Calculated properties

HSE06 gives CaCu9Cd2 [P4/mbm] (r2SCAN structure) a product of bulk resistivity and electron mean free path for current along a, with constant mean free path of 10.3 ×10⁻¹⁶ Ω m², a product of bulk resistivity and electron mean free path for current along c, with constant mean free path of 12.7 ×10⁻¹⁶ Ω m² and a resistivity scaling figure of merit ρλ (constant-λ approximation, from orientation-averaged σ) of 11.0 ×10⁻¹⁶ Ω m². PBEsol gives Ta4Pd3Te16 [C2/m] (r2SCAN structure, axes b < c < a) (remark: without dispersion, so weakly bound layers or chains may lie too far apart) a resistivity scaling figure of merit ρλ (constant-λ approximation, from orientation-averaged σ) of 53.6 ×10⁻¹⁶ Ω m². HSE06 gives InNi₂Lu₂ [#65] (in the setting with a < b) (remark: not checked against measurements) a product of bulk resistivity and electron mean free path for current along a, with constant mean free path of 9.74 ×10⁻¹⁶ Ω m², a product of bulk resistivity and electron mean free path for current along b, with constant mean free path of 27.8 ×10⁻¹⁶ Ω m², a product of bulk resistivity and electron mean free path for current along c, with constant mean free path of 11.2 ×10⁻¹⁶ Ω m² and a directionally averaged resistivity–mean free path product, constant-λ approximation of 13.2 ×10⁻¹⁶ Ω m².